Computed values

r2SCAN run on 3C-SiC (space group F-43m) (remark: doubtful: it includes the strain energy of another functional's geometry) finished: total energy with respect to the P-6m2 structure = -2095 meV atom⁻¹
LDA (VWN) run on DyY (space group R-3m) (remark: doubtful: it includes the strain energy of another functional's geometry) finished: total energy with respect to the P-6m2 structure = 3.05 meV atom⁻¹
LDA run on TiV (space group R-3m) (remark: doubtful: it includes the strain energy of another functional's geometry) finished: total energy with respect to the P-6m2 structure = -1.10 meV atom⁻¹
EAM (force field) run on CoPd (space group R-3m) finished: total energy with respect to the P-6m2 structure = -12.46 meV atom⁻¹
LDA run on InGaSe2 (space group P4/ncc) (remark: doubtful: it includes the strain energy of another functional's geometry) finished: total energy with respect to the P-6m2 structure = 4.25 meV atom⁻¹
LDA run on CoFe (space group Pm-3m) (remark: doubtful: it includes the strain energy of another functional's geometry) finished: total energy with respect to the P-6m2 structure = 90.23 meV atom⁻¹
LDA run on InTe (space group Fm-3m) (remark: doubtful: it includes the strain energy of another functional's geometry) finished: total energy with respect to the P-6m2 structure = -24.62 meV atom⁻¹
SevenNet-l3i5 (machine-learned potential) run on CsCl-type TiAl finished: total energy with respect to the P-6m2 structure = -38.40 meV atom⁻¹